Q: What does GGA-PBEsol give for Co4AgRu5 [P4/mmm] (-1% uniaxial strain along [100]) (remark: doubtful)?
A: The magnetic moment is 0.37 μB per atom.